Simulation summary

[GGA-PBEsol] In4Pt3 in R-3m, No. 166: formation energy = -0.4 eV/atom